formula	symmetry	case	functional	remark	result
step cyclo[C(CH)CHCHCHCH]_ads → CHCHCHCHCCH_ads on the PtSi(011) slab terminated by Si (bulk cell axes b < a < c)	-	-	optB88-vdW//rev-vdW-DF2	not checked against measurements	ΔEr (each adsorbed species calculated separately) 0.34 eV
the reaction CH2C(C)O* + O* → CHC(C)O* + OH* on Mo(111)	-	-	harmonic transition-state theory on optB88-vdW//rev-vdW-DF2	the same calculation in rev-vdW-DF2 missed its lab check on barriers; the barrier may be too low, as DFT didn't follow the whole path	log10 of the forward rate coefficient in s⁻¹ per surface site at 200 °C, for unit coverages of the reactants -0.3; log10 of the forward rate coefficient in s⁻¹ per surface site at 300 °C, for unit coverages of the reactants 2.0; log10 of the forward rate coefficient in s⁻¹ per surface site at 400 °C, for unit coverages of the reactants 3.6; log10 of the reverse reaction rate per site in s⁻¹ at unit coverages and 300 °C 6.5
H occupying an interstitial site at the coincidence boundary between Al3Sc(111) and N-terminated TiN(111)	-	area per solute 0.87 nm², supercell with 1:4 surface cells, rotation angle 0°, in-plane strains in TiN of -3.4% and -3.4%	DFT (r2SCAN)	this method missed its lab check; an idealized interface, with no sites tried inside the TiN; the conductor would break within itself first	free-surface minus interface segregation energy per solute atom (Rice-Wang, negative = embrittling), with the solute on the Al3Sc fracture surface -0.36 eV; change in ideal work of separation per unit area on solute segregation, solute remaining on the Al3Sc surface -0.07 J/m^2
C14 Ru2Sc	-	at the r2SCAN equilibrium geometry	r²SCAN + Boltzmann transport with a constant mean free path	this method missed its lab check; a component's sign depends on the scattering that is assumed; so anisotropic that a polycrystal's value can lie far from the mean	295 K ordinary Hall coeff. (low field, B along a, − for electrons, + for holes) 2.16 ×10⁻¹⁰ m³/C; ordinary Hall coefficient R0 in the low-field limit (T = 295 K, H ∥ c, negative for electrons) -1.23 ×10⁻¹⁰ m³/C; orientation-averaged normal Hall coefficient at 295 K (low field, negative for n-type conduction) 1.03 ×10⁻¹⁰ m³/C
titanium	P63/mmc	1/3[1-100](0001) slip, ε⊥ = −3% (tension positive), energies as enthalpies at the resulting constant normal stress	PBEsol on r²SCAN geometries	not checked against measurements	unstable stacking energy, atoms relaxed only perpendicular to the fault plane 450 mJ/m²; generalized stacking fault energy (GSFE) at the end of the slip path, relaxed only normal to the fault plane 361 mJ/m²
interstitial H in amorphous In-Ga-Zn oxide (In:Ga:Zn = 2:1:2)	-	161-atom sample no. 5, Fermi level at the conduction band minimum, against ½H2	DFT (r2SCAN)	a learned potential made the glass; not checked against measurements	formation energy of the most favorable site in the +1 charge state -1.59 eV; defect formation energy at the lowest-energy site (q = -1, only the hydride counted for q = -1) 0.80 eV
adsorbate-free Co(0001)	-	C atom (bonded to 2 H, O and C) of intact adsorbed EtOH, surface coverage 1.19 nm⁻²	r²SCAN ΔSCF on r²SCAN+rVV10 geometries	not checked against measurements	core-level C 1s binding-energy shift (relative to C bonded to 2 H, O and C in gaseous EtOH, after adding the adsorbate-free surface's work function) -0.74 eV; initial-state part of the C 1s shift (relative to C bonded to 2 H, O and C in gaseous EtOH, after adding the adsorbate-free surface's work function) 1.55 eV; final-state (screening) part of the C 1s shift (relative to C bonded to 2 H, O and C in gaseous EtOH, after adding the adsorbate-free surface's work function) -2.29 eV
water attack facilitated by H3PO4(aq) on the SiN_x model cluster Si(NH2)(OH)2-NH2 with rupture of the Si–N bond	-	with 3 extra explicit water molecules and 1 M etchant, via an associative route	r²SCAN-D4/SMD//B3LYP-D4	this method missed its lab check; ωB97M-V's Si-N barriers are far below those from measured etch rates	Gibbs free energy barrier at 25 °C (largest rise from the reactants or any preceding minimum) 30.1 kJ/mol; log10 of the pseudo-first-order Eyring rate constant per bond in s⁻¹ at 25 °C and 1 mol/L etchant 7.5
Ag3BO3	R32	r2SCAN structure	LAK + Boltzmann transport with a constant mean free path	the same calculation in r2SCAN missed its lab check; its Fermi surface is small, so slight doping could change this greatly; the lattice has imaginary phonons at 295 K in one or more functionals; a component's sign depends on the scattering that is assumed	295 K ordinary Hall coeff. (low field, B along a, − for electrons, + for holes) 11.0 ×10⁻¹⁰ m³/C; ordinary Hall coefficient R0 in the low-field limit (T = 295 K, H ∥ c, negative for electrons) -115 ×10⁻¹⁰ m³/C; orientation-averaged normal Hall coefficient at 295 K (low field, negative for n-type conduction) -31.0 ×10⁻¹⁰ m³/C
(101) surface of α-cristobalite SiO2 with a single-silanol density of 4.9 nm⁻²	-	surface O atom (bonded to H, and to S of the adsorbate; accepting an H bond from O, donating an H bond to O; 0.5 Å above the adsorbate-free surface's top heavy atom) beside reacted atomic S (turned into HOS (with OH from the slab, on Si)), surface coverage 0.61 nm⁻²	r²SCAN ΔSCF on r²SCAN+rVV10 geometries	its lab check passed, but had no case like this; other products may be lower	EB(O 1s) (adsorbate-free surface E_vac = 0, calibrated to one experimental line) 538.66 eV; EB(O 1s) − EB(substrate O 1s) 0.69 eV; initial-state component of the O 1s binding energy shift with respect to the substrate line 0.82 eV; core-hole screening contribution to the O 1s BE shift relative to the substrate signal -0.13 eV
first transition state in the aqueous cleavage of the Si-Si bond of SiH3-SiH3 (a cluster model of silicon) by HF2⁻	-	3 further explicit waters, etchant at 1 mol/L, associative path; at this point: Si-F forms and 2 H transfers	B3LYP-D4/C-PCM	-	Si–Si_LG distance (LG: leaving group) 2.406 Å; absolute value of the imaginary frequency 144 1/cm; Si···F distance for the bond being formed 2.125 Å; angle between the forming bond and the leaving-group bond 178 °
amorphous In-Ga oxide (In:Ga = 1:1)	-	O atom (neighbours Ga at 1.95 Å (which has 3 O), In at 2.23 Å (6 O), In at 2.23 Å (6 O), In at 2.37 Å (6 O); 2.6 Å from the defect) at an O vacancy (charge 0; the missing O was bonded to 1 In and 2 Ga; nearest metals Ga at 1.7 Å, Ga at 1.7 Å, In at 2.5 Å, In at 2.9 Å and Ga at 3.2 Å)	r²SCAN with a full core hole	such values missed their lab check; a learned potential made the glass	E_onset(with defect) − E_onset(without defect) for the same atom's O K-edge absorption -0.04 eV; shift in the center of gravity of the O K-edge absorption relative to the same atom without the defect -0.41 eV
a-InGaZnO4 obtained at a quenching rate of 270 K ps⁻¹	-	O atom (bonded to 2 In and 1 Ga; 3.80 Å from the defect) at an O vacancy (charge 0; the missing O was bonded to 2 In and 1 Ga; nearest metals Ga at 1.7 Å, In at 2.0 Å, In at 2.5 Å, Zn at 2.9 Å and In at 3.0 Å)	LAK on r²SCAN geometries	such values missed their lab check; a learned potential made the glass	¹⁷O quadrupolar coupling constant C_Q 2.85 MHz
isolated system of one neutral magnesium atom and one neutral cobalt atom	-	lowest potential curve found, separated-atom asymptote set to zero	scalar-relativistic LDA	not checked against measurements	interatomic potential energy U(r) at r = 1 Å 49.61 eV; interatomic potential energy U(r) at r = 1.1 Å 30.16 eV; interatomic potential energy U(r) at r = 1.2 Å 18.73 eV; interatomic potential energy U(r) at r = 1.3 Å 11.91 eV; interatomic potential energy U(r) at r = 1.4 Å 7.602 eV; interatomic potential energy U(r) at r = 1.5 Å 4.576 eV
the reaction Ru(CH2C(CH)CH2)* → Ru* + CH2C(CH)CH2* on Ru(10-11)	-	-	optB88-vdW//rev-vdW-DF2	the same calculation in rev-vdW-DF2 missed its lab check; the saddle is mainly another motion than the bond's breaking	transition-state energy relative to the adsorbed reactant 0.85 eV
one Co atom on free-standing monolayer 1H-MoTe2 with one Te vacancy in the upper face	-	where it lands from above, in a periodic sheet of 62 atoms	HSE06+rVV10 on r²SCAN+rVV10 geometries	-	HOMO level, with the atom-side vacuum level as zero -5.25 eV; energy of the lowest unoccupied state referenced to the atom-side vacuum level -4.01 eV
reactant complex of the gas-phase reaction Al(CH3CH(CH3)O)(CH3)2 + Si(OH)2(OSiH3)2 → Al(OSi(OH)(OSiH3)2)(CH3CH(CH3)O)(CH3) + CH4	-	singlet; second reactant: a molecular model of a geminal silanol; surface modeled: silica	ωB97X-D3(BJ)	-	entropy relative to the separated reactants at 298 K and 1 bar -228.3 J/(mol K); sum of Hirshfeld atomic charges Σq over the fragment from reactant 1 -0.15 e
P2O5-SiO2 glass with an atomic ratio Si:P of 8:1 (model composition Si32P4O74)	-	one HF molecule, lowest-energy solute site in one amorphous cell, centred 2.43 Å from the nearest atom of the solute-free host, minimum solute–host separation r(H–O) = 1.53 Å	r²SCAN+rVV10	not checked against measurements; the glass is a bond-switching model	insertion energy (from the gas phase, negative when bound) -0.80 eV; change in zero-point energy on dissolution 0.07 eV
clean IrO2(110)	-	-	PBEsol on r²SCAN+rVV10 geometries	the thin slab distorts	electron work function 5.98 eV
the aqueous reaction H2O2 + Zr(OH)3(OZrF(OH)2) → ZrF(OH)2(OOH) + Zr(OH)4	-	undissociated molecules at 1 mol/L in pure water, no explicit solvent	r²SCAN-D4/SMD//B3LYP-D4	checked against only a few measurements	Gibbs free energy of reaction at 25 °C 1.4 kJ/mol
silicon-I	-	substitutional aluminum impurity (Al_Si), charge -1, Td symmetry, atom: the defect's Al, with 4 Si as neighbours	HSE06 at r²SCAN's lattice	-	ωE (stiffest axis, all other atoms clamped, 64-site cell, 1 k-point) 352 1/cm
a-TiO2	-	reaction Ti-O + H2O → Ti-OH + H-O of one molecule with one Ti-O bond, one site picked for a low-lying product, d(Ti–O) = 1.82 Å, ∠Ti–O–Ti = 146°, attacked Ti bound to 5 O, leaving O to 2 Ti	transition-state theory on r²SCAN+rVV10	not checked against measurements; a learned potential made the glass; other bonds change too; the attacked bond doesn't fully break; no tunnelling or back reaction	log10 of the attempt frequency in s⁻¹ at 25 °C, including the zero-point energy factor 13.7; log10 of the attempt frequency in s⁻¹ at 400 °C, including the zero-point energy factor 13.3; log10 of the attempt frequency in s⁻¹ at 900 °C, including the zero-point energy factor 13.1
B19 IrMo	Pmma	-	DFT (r2SCAN)	not checked against measurements	Mo s-state weight in the summed PDOS at EF 4 %; Mo-p fraction of the projected DOS at the Fermi energy 3 %; Mo d-state weight in the summed PDOS at EF 55 %; Ir s-state weight in the summed PDOS at EF 2 %; Ir-p fraction of the projected DOS at the Fermi energy 4 %; Ir d-state weight in the summed PDOS at EF 32 %
amorphous In-Ga-Zn-O (In:Ga:Zn = 3:1:2)	-	O atom (neighbours Ga at 1.83 Å (which has 4 O), Ga at 2.02 Å (4 O), Zn at 2.12 Å (4 O), In at 2.14 Å (5 O); 1.69 Å from the defect) at an O vacancy (charge +2; the missing O was bonded to 1 In, 1 Ga and 2 Zn; nearest metals Ga at 1.9 Å, In at 2.4 Å, Zn at 2.4 Å, Zn at 2.9 Å and Zn at 3.0 Å)	r²SCAN ΔSCF	not checked against measurements; a learned potential made the glass; includes a lasting rearrangement of the glass; without the cell's charged background, about 0.2 eV higher per unit of positive charge	ΔBE(O 1s) relative to the O mean in the defect-free film 0.83 eV